Computed values

| Crystal | Space group | System | Functional | Remark | Result |
|---|---|---|---|---|---|
| K2BaS2 | P-3m1 | +0.5% uniaxial strain along [11-20] | B3PW91 | - | calculated smallest direct gap 4.339 eV |
| GaAlIn2As3Sb | Amm2 | Amm2 order with 50% unlike pairs | DFT (PBEsol) | - | energy relative to the Pmm2 order 8.322 meV/atom |
| YAlSe3 | R32 | -2% biaxial strain in the (0001) plane | PBE0@PBE | - | calculated band gap 2.63 eV |
| HfSi2O6 | C222 | - | DFT (PBE) | doubtful | hole mass (harmonic mean over directions) 1.953 m_e |
| GeSb2SeTe3 | Imm2 | - | DFT-LDA | - | energy of formation -0.05 eV per atom |
| Mo2TiCN2 | P-3m1 | - | PET-OMat-S (machine-learned potential) | - | lowest optical phonon at the zone centre (negative if imaginary) -34.71 cm⁻¹ |
| Sb2STe2 | - | atomically thin sheet | r2SCAN meta-GGA | - | electron affinity 4.30 eV |
| Mn2PBr | Cm | -1% uniaxial strain along [100] | DFT (PBEsol) | - | density of states within about 0.4 eV of the Fermi level 0.419 states/eV per atom; largest spin moment on one atom 3.687 μB |